Computed values

Crystal; Case; Functional; Remark; Result
La-substituted polar orthorhombic HfO₂ with La on 6.25% of cation sites and 1.56% of the O sites vacant to compensate it; film constrained in plane to the (111) net of the polar phase, biaxially strained by +3%, own lowest-energy orientation, alloy modeled by one Hf₃₀La₂O₆₃ SQS; DFT-PBEsol; not checked against measurements; film energy relative to the polar orthorhombic phase (Pca2_1) film 0.0 meV per formula unit
GaN (P63mc) with Ti on 6.25% of the Ga sites (2.7×10²¹ cm⁻³); periodic array of neutral dopants, at the undoped r2SCAN lattice, site symmetry m, no spin-orbit coupling; TASK on r2SCAN geometries; "the same calculation in HSE06 missed its lab check; another form is close in energy, and other methods may prefer it; the band is ill-defined, so it's taken as rigid; dopant states pin the Fermi level, so the carrier count is an estimate"; "Fermi energy EF above the valence-band maximum (VBM) 3.659 eV; optical band gap widening 0.721 eV"
amorphous In-Ga-O with In:Ga = 2:1; "O atom (bonded to 2 In and 2 Ga; 2.89 Å from the defect) at an O vacancy holding two H (charge +2; as one H on metal and a hydroxyl; the missing O was bonded to 1 In and 2 Ga; nearest metals Ga at 1.8 Å, Ga at 2.0 Å, In at 2.6 Å, In at 3.3 Å and In at 3.3 Å)"; DFT-r2SCAN; "such values missed their lab check; a learned potential made the glass; includes a lasting rearrangement of the glass"; "electric quadrupole coupling constant C_Q of the O-17 nucleus -2.74 MHz; EFG asymmetry parameter η 0.86"
α-Al₂O₃; Na replacing Al (Na_Al), charge +1, spin 3/2, about C3 symmetry, nucleus: Al with 6 O at 1.83 to 2.00 Å, 1.86 Å from the atom with the most spin, mean of 3 alike; DD-PBE0 on HSE06 geometries; "the ground state is unsure; the sign means little, as η is near 1"; ²⁷Al nuclear quadrupole coupling constant (NQCC) -2.20 MHz